Calculated properties

Fe4Ni (space group I4/mmm) / revPBE / total magnetic moment per atom 2.3 μB per atom [expt.: Fe0.8Ni0.2 (alloy): saturation moment per atom 2.22 μB]
orthorhombic TiVO<sub>4</sub> (titanium vanadium oxide) (space group Cmmm, #65), (100)-oriented surface, 9.7 Å thin film / r2SCAN meta-GGA / total magnetic moment per atom 0.2 μB per atom
rhombohedral RhCo intermetallic (space group R-3m, #166), (11-20)-oriented surface, 4.0 Å thin film / DFT (PBE) / total magnetic moment per atom 1.4 μB per atom
orthorhombic CoFe intermetallic (space group Imma, #74), (001)-oriented surface, 4.0 Å thin film / DFT-LDA / total magnetic moment per atom 2.2 μB per atom
rhombohedral FeBi<sub>2</sub>Se<sub>4</sub> (iron bismuth selenide) (space group R-3m, #166) / DFT-LDA / total magnetic moment per atom 0.6 μB per atom
Ge2RhVTe6 (space group R3) / PBE+D3(BJ) / total magnetic moment per atom 0.2 μB per atom
Ba2SbVO6 (space group Pm) / DFT (PBE) / total magnetic moment per atom 0.1 μB per atom
monoclinic RuCoNi intermetallic (space group P2<sub>1</sub>/m, #11), (010)-oriented surface, 6.4 Å thin film / vdW-DF / total magnetic moment per atom 0.6 μB per atom
orthorhombic MgFeF<sub>4</sub> (magnesium iron fluoride) (space group Cmmm, #65), (100)-oriented surface, 10.0 Å thin film / r2SCAN meta-GGA / total magnetic moment per atom 0.7 μB per atom
(110)-oriented CsCl-type SmCd surface (space group Pm-3m, #221), 5.4 Å thin film / DFT (PBEsol) / total magnetic moment per atom 3.1 μB per atom
Ru2PtCoAl2 (space group P4mm), (110) surface, 6.2 Å film / DFT (PBE) / total magnetic moment per atom 0.5 μB per atom
cubic Fe<sub>2</sub>RuPb intermetallic (space group Fm-3m, #225), (110)-oriented surface, 4.3 Å thin film / DFT (PBEsol) / total magnetic moment per atom 1.5 μB per atom
trigonal CoAgAl intermetallic (space group P3m1, #156), (11-20)-oriented surface, 4.2 Å thin film / DFT (PBE) / total magnetic moment per atom 0.5 μB per atom
alpha-MoCl3 (space group C2/m) / DFT-LDA / total magnetic moment per atom 0.0 μB per atom
1T-VTe<sub>2</sub>, two-dimensional crystal, 3 layers thick / optB86b-vdW / total magnetic moment per atom 0.2 μB per atom
monoclinic VSnS<sub>3</sub>Se (space group P2<sub>1</sub>/m, #11), two-dimensional crystal, layer number N = 1 / HSE06 hybrid DFT / total magnetic moment per atom 0.2 μB per atom
HfTiV2O8 (space group C222) / PW91 / total magnetic moment per atom 0.2 μB per atom
tetragonal MnSn<sub>2</sub> intermetallic (space group I4/mcm, #140), (101)-oriented surface, 4.1 Å thin film / r2SCAN meta-GGA / total magnetic moment per atom 1.1 μB per atom
(001)-oriented B20 MnSi surface, 4.5 Å thin film / DFT (PBEsol) / total magnetic moment per atom 1.1 μB per atom
L12 Fe3Ga (space group Pm-3m), (111) surface, 8.4 Å film / DFT-LDA / total magnetic moment per atom 1.5 μB per atom
tetragonal FeCoNi intermetallic (space group I4mm, #107), (100)-oriented surface, 4.9 Å thin film / r2SCAN meta-GGA / total magnetic moment per atom 1.8 μB per atom
hcp Ni (space group P63/mmc), (0001) surface, 18.1 Å film / r2SCAN meta-GGA / total magnetic moment per atom 0.7 μB per atom
(100)-oriented O'3-NaNiO<sub>2</sub> surface (space group C2/m, #12), 7.5 Å thin film / r2SCAN meta-GGA / total magnetic moment per atom 0.3 μB per atom
tetragonal VCr<sub>2</sub>O<sub>6</sub> (vanadium chromium oxide) (space group P4<sub>2</sub>/mnm, #136), (001)-oriented surface, 12.8 Å thin film / rSCAN / total magnetic moment per atom 0.6 μB per atom